First-principles data

ScZnAsO [P4/nmm] by LAK → hole effective mass mh* harmonically averaged over directions 0.370 m₀
cubic Rb2CaZnF6 [Fm-3m] by GGA-PBEsol (remark: doubtful) → hole effective mass mh* harmonically averaged over directions 1.959 m₀
tetragonal Be2ZnCdSe4 [I-4] by GGA-PBEsol → hole effective mass mh* harmonically averaged over directions 0.328 m₀, shear modulus (VRH average) 33.34 GPa, Young's modulus (Voigt–Reuss–Hill average) 85.91 GPa, highest zone-center phonon frequency of the computed cell 514.5 cm⁻¹, enthalpy of mixing ΔH_mix from the I-42d end members BeCdSe2 and BeZnSe2 8.900 meV atom⁻¹, polycrystalline Poisson's ratio ν (Hill average) 0.289
monoclinic RbGeH2 [C2] by r²SCAN → hole effective mass mh* harmonically averaged over directions 1.902 m₀
orthorhombic Ga5Al3Sb4As4 [Amm2] by r²SCAN → hole effective mass mh* harmonically averaged over directions 0.134 m₀, highest zone-center phonon frequency of the computed cell 347.9 cm⁻¹, enthalpy of mixing ΔH_mix from the Amm2 end members Ga5Al3Sb8 and Ga5Al3As8 37.14 meV atom⁻¹
monoclinic Cu2Ga2TeS3 [C2] by HSE12s → hole effective mass mh* harmonically averaged over directions 0.426 m₀, shear modulus (VRH average) 33.35 GPa, Young's modulus (Voigt–Reuss–Hill average) 85.92 GPa, highest zone-center phonon frequency of the computed cell 349.4 cm⁻¹, enthalpy of mixing ΔH_mix from the I-42d end members CuGaS2 and CuGaTe2 40.81 meV atom⁻¹, polycrystalline Poisson's ratio ν (Hill average) 0.288
tetragonal LiCu2PSe4 [I-42m] by HLE17 (remark: doubtful) → hole effective mass mh* harmonically averaged over directions 0.453 m₀
trigonal MgCd2STe2 [P3m1] by DFT-LDA → hole effective mass mh* harmonically averaged over directions 0.198 m₀
orthorhombic CsRbPbBrI3 [Imm2] by GGA-PBEsol → hole effective mass mh* harmonically averaged over directions 0.263 m₀, highest zone-center phonon frequency of the computed cell 111.7 cm⁻¹
orthorhombic Cd2HgSnS4 [Pmm2] by GGA-PBEsol → hole effective mass mh* harmonically averaged over directions 1.273 m₀
YAlOSe2 [P4/nmm] by AM05 → hole effective mass mh* harmonically averaged over directions 0.419 m₀
Hf2NbV5S12 [P1] by r²SCAN (remark: doubtful) → hole effective mass mh* harmonically averaged over directions 7.057 m₀
triclinic CdPb5S2Se4 [P1] by optB88-vdW (remark: doubtful) → hole effective mass mh* harmonically averaged over directions 0.227 m₀
orthorhombic Cd2SrS3 [Immm] by r2SCAN+rVV10 → hole effective mass mh* harmonically averaged over directions 0.480 m₀
orthorhombic Sc3VO4Cl4 [Fmm2] by HSE12 (remark: doubtful) → hole effective mass mh* harmonically averaged over directions 4.109 m₀
orthorhombic ScSbO4 [Cmmm] by DFT-LDA → hole effective mass mh* harmonically averaged over directions 1.573 m₀, shear modulus (VRH average) 99.05 GPa, Young's modulus (Voigt–Reuss–Hill average) 255.2 GPa, polycrystalline Poisson's ratio ν (Hill average) 0.288, longitudinal sound velocity vl (polycrystalline) 7.722 km s⁻¹